Hf1 Te4 [P4/mcc, #124]; optB86b-vdW; net spin moment 0.00 μB per atom